a-WO3 surface (4.1 OH nm⁻²) representing the native oxide of tungsten, reaction Ru(EtCp)(dmpd) → C14H19Ru* + H* (by C-H scission; Ru(EtCp)(dmpd) = (2,4-dimethylpentadienyl)(ethylcyclopentadienyl)ruthenium), 1.46 nm² cell
functional: rev-vdW-DF2//r²SCAN+rVV10
remark: not checked against measurements; its electronic state is in doubt; one patch of a glass that a learned potential made
adsorbed-product state energy with respect to the isolated reactants (with annealing of the surface): 0.10 eV

amorphous HfO2 with 6.7 OH per square nanometre, following O-H* + MoO2Br2 → O-MoO2Br* + HBr, reaction MoO2Br* + H2 → MoHO2* + HBr, 1.19 nm² cell
functional: r²SCAN+rVV10
remark: one patch of a glass that a learned potential made
d_Mo-H (new bond, product state): 1.76 Å

clean (100) surface of TiN, tricarbonyl(trimethylenemethane)ruthenium adsorbed on a full inhibitor layer of octylphosphonic acid (bound by OctPO3H2 → PC8H18O3* + ½ H2; 5.0 per nm²), less one molecule per cell,, 1.78 nm² cell
functional: r²SCAN+rVV10
remark: its electronic state is in doubt
smallest adsorbate–inhibitor H–H separation: 2.08 Å
height of the precursor Ru atom above the topmost heavy atom of the undisturbed layer: 1.9 Å
net Bader charge of the adsorbed molecule: -0.01 e

amorphous Si3N4 with 4.3 NH2 and 4.3 NH per nm², reaction N-H* + Ru(tmm)(CO)3 → N-Ru(CO)3(tmm·H)* (Ru(tmm)(CO)3 = tricarbonyl(trimethylenemethane)ruthenium) at a full inhibitor layer of pinacolborane (bound by HBpin + H* → BC6H12O2* + H2; 1.7 per nm²), less one molecule per cell,, 1.16 nm² cell, gas at 10 Pa
functional: transition-state theory on HSE06-D3(BJ)//r²SCAN+rVV10
remark: not checked against measurements; its edge-sharing tetrahedra may be unusually reactive; one patch of a glass that a learned potential made; the slab has a lower form; with estimated vibrations
Arrhenius E_a of the reaction from the adsorbed state at 250 °C: 1.22 eV
log10 of the rate constant from the adsorbed state in s⁻¹ at 250 °C: 1.4
log10(k_rev/s⁻¹) at 250 °C: 7.7
log10(forward TOF / s⁻¹) at 250 °C, without the back reaction: -4.6

OH/H-terminated Si0.5Ge0.5(100) (Si-OH and Ge-H on every dimer, alternating from side to side along the row), reaction O-[C3H9Si]* + Ru(EtCp)2 → O-Ru(EtCp)* + [C3H9Si]EtCp (Ru(EtCp)2 = bis(ethylcyclopentadienyl)ruthenium) at a full inhibitor layer of (dimethylamino)trimethylsilane (bound by SiMe3(NMe2) + H* → SiC3H9* + C2H7N; 3.3 per nm²), 1.22 nm² cell, gas at 10 Pa
functional: transition-state theory on HSE06-D3(BJ)//r²SCAN+rVV10
remark: not checked against measurements; from a constrained structure, not a true saddle; one random arrangement of the alloy; with estimated vibrations
log10 of the rate constant from the adsorbed state in s⁻¹ at 250 °C: -53.3

amorphous Al2O3 with 7.2 OH per nm², reaction Ru(acac)2(CO)2 → Ru(acac)2(CO)* + CO (Ru(acac)2(CO)2 = bis(acetylacetonato)dicarbonylruthenium), 2.22 nm² cell, gas at 10 Pa
functional: transition-state theory on r²SCAN+rVV10
remark: this method missed its lab check on sticking probabilities; a higher saddle may lie on the way; an unconfirmed saddle; an upper limit; one patch of a glass that a learned potential made; the slab has a lower form; with estimated vibrations
lg(A/s⁻¹) for the forward reaction of the adsorbed reactant, T = 250 °C: 13.9
log10 of the rate constant from the adsorbed state in s⁻¹ at 250 °C: -6.1

clean Ru(0001), reaction SiH(NMe2)3 → Si(NMe2)3* + H* (SiH(NMe2)3 = tris(dimethylamino)silane) at a full inhibitor layer of butanethiol (bound by BuSH → C4H9S* + ½ H2; 5.7 per nm²), less one molecule per cell,, 1.57 nm² cell, gas at 10 Pa
functional: transition-state theory on r²SCAN+rVV10
remark: not checked against measurements; a higher saddle may lie on the way; assumes that the H is carried off; with estimated vibrations
log10 of the net rate per site in s⁻¹ at 150 °C, ignoring competing reactions: -30.6
log10 of the net rate per site in s⁻¹ at 250 °C, ignoring competing reactions: -25.5
log10 of the net rate per site in s⁻¹ at 350 °C, ignoring competing reactions: -22.1

Mo(110) with a (2×1) overlayer of 0.5 ML O in threefold hollow sites, reaction [C4H9S]* + Hf(NMe2)4 → NMe2* + [C4H9S]Hf(NMe2)3 (Hf(NMe2)4 = tetrakis(dimethylamido)hafnium) at a full inhibitor layer of butanethiol (bound by BuSH → C4H9S* + ½ H2; 5.0 per nm²), 1.82 nm² cell
functional: optB88-vdW//r²SCAN+rVV10
remark: not checked against measurements; from a constrained structure, not a true saddle
ΔE‡ relative to the separated reactants: 2.47 eV
E_TS − E_IS, with the adsorbed state as initial state (IS): 3.42 eV

a-SiO2 slab with 4.1 surface OH per nm², reaction O-H* + Ru(EtCp)2 → O-Ru(EtCp)* + EtCpH (Ru(EtCp)2 = bis(ethylcyclopentadienyl)ruthenium) at a full inhibitor layer of (dimethylamino)dimethyl(octyl)silane (bound by SiMe2(nOct)(NMe2) + H* → SiC10H23* + C2H7N; 2.8 per nm²), less one molecule per cell,, 1.45 nm² cell
functional: r²SCAN+rVV10
remark: not checked against measurements; an unconfirmed saddle; one patch of a glass that a learned potential made; the reference layer relaxed to a lower form; the slab has a lower form
ΔE‡ relative to the separated reactants: 1.21 eV
E_TS − E_IS, with the adsorbed state as initial state (IS): 2.05 eV

clean Cu(111), Si(NCO)4 adsorbed on a full inhibitor layer of butanethiol (bound by BuSH → C4H9S* + ½ H2; 6.1 per nm²), 1.48 nm² cell, gas at 10 Pa
functional: transition-state theory on r²SCAN+rVV10
remark: not checked against measurements; with estimated vibrations
log10 of the fractional coverage of physisorbed or chemisorbed intact molecules in equilibrium with the gas at 250 °C, not counting reactions: -10.7

clean (100) surface of TiC, tricarbonyl(trimethylenemethane)ruthenium adsorbed on a full inhibitor layer of butanethiol (bound by BuSH → C4H9S* + H*; 2.5 per nm²), 1.21 nm² cell
functional: r²SCAN+rVV10
remark: not checked against measurements
molecular adsorption energy, E(surface + molecule) − E(surface) − E(molecule): -0.63 eV

amorphous MoO3 with 4.1 OH per nm² (a model of molybdenum's native oxide), carrying the product of O-H* + Ru(EtCp)2 → O-Ru(EtCp)* + EtCpH, reaction Ru(EtCp)* + H2 → RuH* + EtCpH, 1.46 nm² cell
functional: r²SCAN+rVV10
remark: not checked against measurements; one patch of a glass that a learned potential made
reaction energy including product desorption, relative to the separated reactants: 2.25 eV

Cu2O(100) with 5.6 bridging OH per nm² (a model of copper's native oxide), carrying the product of O-H* + Mo(NMe2)4 → O-Mo(NMe2)3* + HNMe2, reaction Mo(NMe2)3* + H2 → MoH(NMe2)2* + HNMe2, 1.43 nm² cell, gas at 10 Pa
functional: transition-state theory on optB88-vdW//r²SCAN+rVV10
remark: not checked against measurements; a structure isn't fully relaxed; its electronic state is in doubt
log10 of the net rate per site in s⁻¹ at 150 °C, ignoring competing reactions: -10.9
log10 of the net rate per site in s⁻¹ at 250 °C, ignoring competing reactions: -8.5
log10 of the net rate per site in s⁻¹ at 350 °C, ignoring competing reactions: -6.8
log10 of the net rate per site in s⁻¹ at 450 °C, ignoring competing reactions: -5.6

hydroxylated rutile SnO2 (110) slab with 4.7 terminal OH/nm² and 4.7 bridging OH/nm², reaction O-H* + MoCl5 → O-MoCl4* + HCl at a full inhibitor layer of (dimethylamino)trimethylsilane (bound by SiMe3(NMe2) + H* → SiC3H9* + C2H7N; 2.3 per nm²), 1.29 nm² cell
functional: rev-vdW-DF2//r²SCAN+rVV10
remark: not checked against measurements; sensitive to the slab's thickness
reaction energy including product desorption, relative to the separated reactants: 1.64 eV

bare W(110), reaction Mo(MeCp)(CO)2(NO) → Mo(MeCp)(CO)2(NO)* (between the inhibitors; Mo(MeCp)(CO)2(NO) = dicarbonyl(methylcyclopentadienyl)(nitrosyl)molybdenum) at a full inhibitor layer of butanethiol (bound by BuSH → C4H9S* + ½ H2; 6.1 per nm²), less one molecule per cell,, 1.48 nm² cell
functional: r²SCAN+rVV10
remark: not checked against measurements; the reference layer relaxed to a lower form
ΔE_rxn (separated reactants → adsorbed products): -2.41 eV

hydroxylated monoclinic ZrO2(-111), with 4.5 bridging OH per nm², MoCl5 adsorbed on a full inhibitor layer of ethanol (bound by EtOH + OH* → C2H5O* + H2O; 4.5 per nm²), less one molecule per cell,, 1.33 nm² cell, gas at 10 Pa
functional: transition-state theory on r²SCAN+rVV10
remark: not checked against measurements; with estimated vibrations
log10 of the fractional coverage of physisorbed or chemisorbed intact molecules in equilibrium with the gas at 400 °C, not counting reactions: -0.7

bare Rh(111), RuO4 adsorbed, 0.99 nm² cell, gas at 10 Pa
functional: transition-state theory on rev-vdW-DF2//r²SCAN+rVV10
remark: this method missed its lab check on desorption; a bond of the adsorbed molecule is much longer than in the gas; its electronic state is in doubt; r2SCAN+rVV10's magnetism here may be an artefact
log10 of the fractional coverage of physisorbed or chemisorbed intact molecules in equilibrium with the gas at 250 °C, not counting reactions: 0.0

bare cubic-phase TaN(100) with a distortion, reaction MoO2Cl2 → MoO2Cl* + Cl* at a full inhibitor layer of acetic acid (bound by AcOH → C2H3O2* + ½ H2; 5.2 per nm²), 1.54 nm² cell
functional: rev-vdW-DF2//r²SCAN+rVV10
remark: not checked against measurements; the ideal slab's distortion is peculiar to this cell
ΔE_rxn (separated reactants → adsorbed products): 1.34 eV

clean Co(0001), reaction C2H5O* → C2H4O + H* at a full inhibitor layer of ethanol (bound by EtOH → C2H5O* + ½ H2; 5.4 per nm²), 1.47 nm² cell
functional: r²SCAN+rVV10
remark: this method missed its lab check on layers' densities and losses
kinetic barrier: 0.97 eV
E_rxn, adsorbed final state: 0.76 eV
ΔE_rxn (separated products): 1.37 eV
desorption energy of the gaseous by-product: 0.61 eV

NH2/H-terminated Si(100)-(2×1) (one of each per dimer, all NH2 on the same side of the dimer row), MoCl5 adsorbed on a full inhibitor layer of butanethiol (bound by BuSH + NH2* → C4H9S* + NH3; 3.4 per nm²), less one molecule per cell,, 1.18 nm² cell
functional: rev-vdW-DF2//r²SCAN+rVV10
remark: not checked against measurements
molecular adsorption energy, E(surface + molecule) − E(surface) − E(molecule): -1.12 eV

clean Pt(111), reaction Ru(chd)(CO)3 → Ru(chd)(CO)2* + CO* (Ru(chd)(CO)3 = tricarbonyl(1,3-cyclohexadiene)ruthenium), 1.07 nm² cell
functional: RPBE//r²SCAN+rVV10
remark: r2SCAN+rVV10 missed its lab check on barriers; a higher saddle may lie on the way; an unconfirmed saddle; its electronic state is in doubt
ΔE‡ relative to the separated reactants: 0.03 eV

bare TiC(100) versus amorphous SiO2 with 4.1 OH per nm², initial uptake of RuO4 with no inhibitor, precursor at 10 Pa
functional: transition-state theory on rev-vdW-DF2//r²SCAN+rVV10 (no better than guessing on published processes)
remark: this method missed its lab check on sticking probabilities; first steps on ideal surfaces, not a film's selectivity; one patch of a glass that a learned potential made; the limits are for a further step that takes 1 s or no time; the slab has a lower form; this approach missed its lab check on selectivity; uptake on TiC(100) may be too high
lower bound of log10 of the TiC(100)-to-SiO2 uptake-rate ratio at 150 °C: 12.2
lower bound of log10 of the TiC(100)-to-SiO2 uptake-rate ratio at 250 °C: 10.7
lower bound of log10 of the TiC(100)-to-SiO2 uptake-rate ratio at 350 °C: 9.6
upper bound on log10(r_TiC(100)/r_SiO2) at 150 °C: 24.7
upper bound on log10(r_TiC(100)/r_SiO2) at 250 °C: 23.1
upper bound on log10(r_TiC(100)/r_SiO2) at 350 °C: 21.9

clean Ta(110), inhibitor layer of aniline (bound by aniline → C6H6N* + ½ H2), 1.23 nm² cell
functional: rev-vdW-DF2//r²SCAN+rVV10
remark: r2SCAN+rVV10 missed its lab check on layers' densities and losses
reaction energy per added molecule from 0 to 0.8 per nm²: -3.45 eV

dimerized Ge(100)-(2×1) surface saturated with one H atom per dimer atom, reaction Ge-H* + SiCl4 → Ge-Cl* + SiHCl3, 1.28 nm² cell, gas at 10 Pa
functional: transition-state theory on HSE06-D3(BJ)//r²SCAN+rVV10
remark: r2SCAN+rVV10 missed its lab check on sticking probabilities
Arrhenius E_a of the reaction from the adsorbed state at 250 °C: 1.44 eV
log10 of the rate constant from the adsorbed state in s⁻¹ at 250 °C: -1.7
log10(k_rev/s⁻¹) at 250 °C: -1.0
log10 of the probability of reaction per gas-surface collision at 250 °C: -13.6